DFT results

HSE run on AlAsS4 (space group I-4) finished: formation energy per atom = -0.5 eV per atom
LAK run on CaPdAgSn2 (space group I-4m2) finished: formation energy per atom = -0.3 eV per atom
rev-vdW-DF2 run on C46H44N6S2 (space group P-1) (remark: doubtful: it includes the strain energy of another functional's geometry) finished: formation energy per atom = 0.0 eV per atom
AM05 run on Ba2CN2H2 (space group P-3m1) finished: formation energy per atom = -0.8 eV per atom
vdW-DF3-opt1 run on Zr3TiAs4 (space group P3m1) finished: formation energy per atom = -1.1 eV per atom
GGA-PBEsol run on Ni3Au3Ga2 (space group Pmmm) finished: formation energy per atom = -0.2 eV per atom
PET-OMat-S (machine-learned potential) run on LaIrGe2 (space group Cmcm) finished: formation energy per atom = -0.8 eV per atom
GGA-PBEsol run on ZrV2N (space group Cmmm) finished: formation energy per atom = -0.8 eV per atom
r²SCAN run on FeCoNi2 (space group I4/mmm) finished: formation energy per atom = -0.1 eV per atom
r²SCAN run on NpNi2 (space group R-3m) finished: formation energy per atom = -0.3 eV per atom
MACE-MPA-0 (machine-learned potential) run on Ti2W3Ni (space group C2) (remark: doubtful) finished: formation energy per atom = 0.1 eV per atom
PET-MAD-S 1.6 (machine-learned potential) run on Au5Cu3 (space group I4mm) finished: formation energy per atom = 0.0 eV per atom